Task: estimate the r²SCAN result for CoPt2NiSi2 in R3m (under biaxial strain of +0.75% in the (0001) plane).
Answer: density of states within about 0.2 eV of the Fermi level 0.327 states/eV per atom, energy relative to the unstrained cell 1.276 meV/atom and mean in-plane stress, positive in tension 1.936 GPa

Q: What does LDA (VWN) give for MgCuSn in F-43m?
A: The density of states within about 0.2 eV of the Fermi level is 0.346 states/eV per atom and the mean Fermi velocity is 9.866 10⁵ m/s.

Task: estimate the TM result for rock salt zinc sulphide.
Answer: density of states within about 0.2 eV of the Fermi level 0.160 states/eV per atom and mean Fermi velocity 3.019 10⁵ m/s

Task: estimate the HSE06 result for CaZnAl in Imma.
Answer: density of states within about 0.2 eV of the Fermi level 0.336 states/eV per atom

Task: estimate the r2SCAN+rVV10 result for LaRhGe in P4/nmm.
Answer: density of states within about 0.2 eV of the Fermi level 0.811 states/eV per atom

Task: estimate the PBEsol result for LiRuIn2 in Fm-3m.
Answer: density of states within about 0.2 eV of the Fermi level 0.488 states/eV per atom, mean Fermi velocity 6.525 10⁵ m/s, Drude plasma energy (mean over directions) 6.000 eV and resistivity times mean free path, ρλ (mean over directions) 9.847 10⁻¹⁶ Ω m²

Task: estimate the HISS result for VPd7 in I4/mmm (-1% uniaxial strain along [110]).
Answer: density of states within about 0.2 eV of the Fermi level 0.385 states/eV per atom, energy relative to the unstrained cell 1.003 meV/atom and uniaxial stress, positive in tension -2.295 GPa

Task: estimate the optB88-vdW result for ZrAuCl6 in P-1 (-3% biaxial strain in (010), no Poisson relaxation).
Answer: density of states within about 0.2 eV of the Fermi level 0.561 states/eV per atom, energy relative to the unstrained cell 12.93 meV/atom and mean in-plane stress, positive in tension -3.037 GPa

Task: estimate the mBEEF result for Cu2HgPbS4 in I-42m (under biaxial strain of +2% in the (001) plane).
Answer: density of states within about 0.2 eV of the Fermi level 0.226 states/eV per atom, energy relative to the unstrained cell 2.383 meV/atom and mean in-plane stress, positive in tension 1.109 GPa

Task: estimate the PBEsol result for Nb3As in Pm-3n (remark: doubtful).
Answer: density of states within about 0.2 eV of the Fermi level 0.553 states/eV per atom

Task: estimate the HISS result for VRuCoSi3 in R3m (-2% biaxial strain in the (0001) plane).
Answer: density of states within about 0.2 eV of the Fermi level 0.318 states/eV per atom, energy relative to the unstrained cell 12.33 meV/atom and mean in-plane stress, positive in tension -7.373 GPa

Task: estimate the vdW-DF3-opt2 result for HfPd2Cu in I4/mmm.
Answer: density of states within about 0.2 eV of the Fermi level 0.371 states/eV per atom and mean Fermi velocity 5.440 10⁵ m/s

Task: estimate the LDA result for WHfVO6 in P312 (remark: not the ground state).
Answer: density of states within about 0.2 eV of the Fermi level 0.459 states/eV per atom, spin polarisation near the Fermi level 8.70 % and largest spin moment on one atom 1.620 μB

Task: estimate the AM05 result for CaY3 in P-6m2.
Answer: density of states within about 0.2 eV of the Fermi level 1.865 states/eV per atom and mean Fermi velocity 1.515 10⁵ m/s

Q: What does r²SCAN give for LiCuH in P4/mmm?
A: The density of states within about 0.2 eV of the Fermi level is 0.222 states/eV per atom, the mean Fermi velocity is 8.502 10⁵ m/s, the Drude plasma energy (mean over directions) is 6.966 eV, the Drude plasma energy (in the basal plane) is 7.341 eV, the Drude plasma energy (along c) is 6.146 eV and the resistivity times mean free path, ρλ (mean over directions) is 9.192 10⁻¹⁶ Ω m².

Q: What does r2SCAN+D3(BJ)+SOC give for 1T-VTe2 in P-3m1?
A: The density of states within about 0.2 eV of the Fermi level is 0.738 states/eV per atom, the largest spin moment on one atom is 1.603 μB and the largest orbital moment on one atom, in size is 0.048 μB.

Task: estimate the SCAN+rVV10 result for Pt5Ag in Cmmm.
Answer: density of states within about 0.2 eV of the Fermi level 0.951 states/eV per atom

Task: estimate the HSE06 result for ordered Ta0.5Nb0.5Co3 in Fm-3m (under biaxial strain of +1% in the (110) plane).
Answer: density of states within about 0.2 eV of the Fermi level 0.368 states/eV per atom, energy relative to the unstrained cell 4.070 meV/atom and mean in-plane stress, positive in tension 5.521 GPa

Q: What does PBEsol give for Sr2Au3Si in Pmm2?
A: The density of states within about 0.2 eV of the Fermi level is 0.426 states/eV per atom, the shear modulus (Hill average) is 27.68 GPa, the Young's modulus (Hill average) is 72.39 GPa, the Drude plasma energy (mean over directions) is 4.228 eV, the resistivity times mean free path, ρλ (mean over directions) is 18.61 10⁻¹⁶ Ω m² and the Poisson's ratio (Hill average) is 0.307.

Task: estimate the PBEsol result for Zr2Hf3Ir in R-3m (on the lattice of Zr2Ti3Ir).
Answer: density of states within about 0.2 eV of the Fermi level 0.767 states/eV per atom, Drude plasma energy (mean over directions) 3.796 eV, Drude plasma energy (in the basal plane) 3.477 eV, Drude plasma energy (along c) 4.365 eV, resistivity times mean free path, ρλ (mean over directions) 14.78 10⁻¹⁶ Ω m² and resistivity times mean free path, ρλ (in the basal plane) 16.92 10⁻¹⁶ Ω m²

Q: What does MS-PBEl give for PdInAgCu in P4mm?
A: The density of states within about 0.2 eV of the Fermi level is 0.326 states/eV per atom and the mean Fermi velocity is 8.617 10⁵ m/s.

Q: What does r²SCAN give for Sr2Si3Al in P-6m2 (remark: doubtful)?
A: The density of states within about 0.2 eV of the Fermi level is 0.422 states/eV per atom.

Task: estimate the mBEEF result for Y2AuCu3 in P4mm.
Answer: density of states within about 0.2 eV of the Fermi level 0.368 states/eV per atom

Q: What does MS2 give for Co4PtAl5 in P4/mmm (strained +2.25% in shear between [110] and [001])?
A: The density of states within about 0.2 eV of the Fermi level is 0.252 states/eV per atom.